Calculated properties

compound	symmetry	theory	remark	polycrystalline transverse sound velocity [km/s]	Θ_D (elastic) [K]
orthorhombic ordered GaP0.4As0.6	Imm2	PET-OMAD-S+D3(BJ) (machine-learned potential)	-	2.859	343.5
monoclinic HgMgS2Se2Zn2	Cm	SevenNet-l3i5 (machine-learned potential)	-	1.916	221.3
Ag4Au4Sn	Imm2	SevenNet-l3i5 (machine-learned potential)	-	0.901	115.1
tetragonal MnNbRu3Ta	I4/mmm	MACE-MPA-0 (machine-learned potential)	-	2.474	333.2
orthorhombic IrPt2Rh	F222	PBEsol	-	2.685	367.4
monoclinic CN3Si2Ti8	Cm	PET-OMAD-S (machine-learned potential)	-	4.705	680.7
IrPdCoNiSi2	Pmm2	PBEsol	-	2.724	396.1
orthorhombic Hf2In2Ir2PdTiZn	Amm2	PET-MAD-S 1.6 (machine-learned potential)	-	2.309	296.2
monoclinic HgSeTeZn	C2	PET-OMAD-S (machine-learned potential)	-	1.596	175.4
ZrTi5Co4Si6	Amm2	MACE-MPA-0 (machine-learned potential)	-	3.971	547.7
orthorhombic Co2GeHfSi	Cmcm	SevenNet-l3i5 (machine-learned potential)	-	2.219	309.9
Hf4MoWSi4	P4/m	r2SCAN	-	3.311	428.5
monoclinic Ag4CuPt	C2/m	PET-OMAD-S (machine-learned potential)	-	1.851	249.1
GaAl3As2Sb2	Cm	HSE06	-	2.966	331.0
rhombohedral CoIr4	R-3m	r2SCAN	-	3.178	439.3
tetragonal ordered Mo2.5W0.5Si	P-4m2	PET-OMat-S (machine-learned potential)	-	3.665	494.3
triclinic Ge4Nb2Si2Ta	P1	r2SCAN	-	3.895	512.4
orthorhombic BeS2Zn	Pna2_1	PBEsol	-	3.679	478.9
Cu2Zn3HgB2Se8	C2	MACE-MPA-0 (machine-learned potential)	-	2.082	251.0
NaLi3N12	C2/m	PET-MAD-S 1.6 (machine-learned potential)	-	3.007	441.3
orthorhombic GaMg2SnSr2	Pmc2_1	PET-OMat-S (machine-learned potential)	-	2.239	240.7
monoclinic Cu4GeMg2SSe7Si	Pm	PET-OMAD-S+D3(BJ) (machine-learned potential)	-	2.060	251.7
monoclinic ordered Ag2Al0.75Ga0.25	Cm	PET-MAD-S 1.6 (machine-learned potential)	-	1.474	194.4
monoclinic Al4S3Se2Te	Cm	r2SCAN	-	2.514	277.4
Mn6Fe3Co2Ni	Cm	MEAM (force field)	-	2.503	368.6
monoclinic BrCl4HfITl2	Cm	PET-OMat-S (machine-learned potential)	doubtful: it relaxed to a cell whose proportions differ from the given one's by over 8%	0.596	60.88
monoclinic Cl3TlZn	C2/m	PBEsol	-	1.134	125.6
tetragonal CCrNTi	P4mm	PBEsol	-	5.417	861.1
tetragonal Al8GaIn3Y4	I4/mmm	MACE-MPA-0 (machine-learned potential)	-	3.002	359.4
cubic ordered FeSi0.75Ge0.25	Im-3m	PBEsol	-	3.663	554.3
monoclinic ordered GeTe1.5S0.5	C2	MACE-MPA-0 (machine-learned potential)	doubtful: it relaxed to a cell whose proportions differ from the given one's by over 8%	1.315	136.1
monoclinic Li2S2SiTe2Zn	C2	PBEsol	-	2.072	243.4